Simulation summary

When tetragonal Ga₂Rh₂Y (100) (P4/nmm) (film thickness 4.2 Å) is calculated with HISS, the vacuum work function is 4.11 eV.
We ran SCAN+rVV10 on YTaIr2Sb2 (Pmn21) (remark: doubtful) and found that its electron band mass is 0.71 m0.
We ran HSE06 on tetragonal InPd₂Ti₂ (P4/mbm) (remark: doubtful: it includes the strain energy of another functional's geometry) and found that its formation energy is -0.60 eV/atom.
We ran AM05 on Cu4ZnCdGe2Se8 (Amm2) and found that its energy of mixing ΔE_mix (reference states: Cu₂ZnGeSe₄ and Cu₂CdGeSe₄, both in space group Fmm2) is 3.189 meV per atom.